Calculated properties

We ran LDA on Zr4S5SeTe2 in Pm (remark: doubtful: it includes the strain energy of another functional's geometry) and found that its formation energy is -1.4 eV per atom.

When Ti<sub>3</sub>Sn in I4/mmm, no. 139 is calculated with PBEsol, the formation energy is -0.3 eV per atom.

We ran PBEsol on Ta<sub>2</sub>TiO<sub>6</sub> in P4<sub>2</sub>/mnm, no. 136 (remark: doubtful) and found that its formation energy is -2.8 eV per atom.

When orthorhombic CoRuPt2Ni6Al6 in Imm2 is calculated with SOGGA, the formation energy is -0.5 eV per atom.

When BaCaIr<sub>2</sub>O<sub>8</sub> in C2, no. 5 is calculated with vdW-DF-C09 (remark: doubtful: it includes the strain energy of another functional's geometry), the formation energy is -1.7 eV per atom.

When SnCSi<sub>8</sub> in Cm, no. 8 is calculated with PBEsol, the formation energy is 0.2 eV per atom.

When α-trisilicon tetranitride in P31c, no. 159 is calculated with LDA (remark: doubtful: it includes the strain energy of another functional's geometry), the formation energy is -1.4 eV per atom. In experiments on it, the formation enthalpy is -850.9 kJ/mol (α).

We ran PET-OMat-S+D3(BJ) (machine-learned potential) on MgAgInSe3 in Cm and found that its formation energy is -0.6 eV per atom.

We ran rSCAN on Ba2Cu3VS6 in C2/c (remark: doubtful: it includes the strain energy of another functional's geometry) and found that its formation energy is -1.3 eV per atom.

We ran LDA on Li<sub>3</sub>MnPt<sub>4</sub>Sn<sub>4</sub> in P-43m, no. 215 (remark: not the ground state; doubtful: it includes the strain energy of another functional's geometry) and found that its formation energy is -0.4 eV per atom.

We ran SOGGA11 on Zr<sub>4</sub>CoNi in Cmme, no. 67 (remark: doubtful: it includes the strain energy of another functional's geometry) and found that its formation energy is -0.3 eV per atom.

When MoCrAs<sub>2</sub>P<sub>2</sub> in Cm, no. 8 is calculated with PET-OMat-S (machine-learned potential), the formation energy is -0.3 eV per atom.